DFT (LDA) run on In4BiSb3 in P-43m, +2.4% uniaxial strain along [001] finished: lowest optical phonon at the zone centre (negative if imaginary) = 31.14 cm⁻¹
DFT (r2SCAN) run on Ag2CdCe in Fm-3m, cubic (remark: doubtful) finished: lowest optical phonon at the zone centre (negative if imaginary) = 62.70 cm⁻¹
PET-OMat-S (machine-learned potential) run on Co2GaGe2 in P-3m1, trigonal finished: lowest optical phonon at the zone centre (negative if imaginary) = 132.1 cm⁻¹
hybrid DFT (HSE06) run on BGa2NSb2 in Imm2, orthorhombic finished: lowest optical phonon at the zone centre (negative if imaginary) = 43.43 cm⁻¹